DFT results

PBEsol predicts that Al2GaBAs4 (space group No. 156) has a lowest optical-branch frequency at the BZ center (negative for an imaginary mode) of 52.18 cm^-1. r2SCAN+rVV10 gives HgCu2GeS2Se2 (space group No. 5) a formation enthalpy of -0.36 eV/atom. r2SCAN gives CsCaAs (space group P4/nmm) a crystal density of 3.680 g/cm^3, an average nearest-neighbor distance of 3.235 angstrom, a lattice parameter a of 5.190 angstrom, a unit-cell edge length c of 8.305 angstrom and a d_avg (Cs site to first-shell neighbours) of 3.748 angstrom. r2SCAN predicts that MoSi2-type Au2Al (space group I4/mmm) has a lattice parameter a of 3.344 angstrom, a unit-cell edge length c of 8.791 angstrom, a crystal density of 14.22 g/cm^3, an average nearest-neighbor distance of 2.735 angstrom, a min. Al–1NN distance of 2.735 angstrom and a maximum distance from Al to its first-shell neighbors of 3.344 angstrom.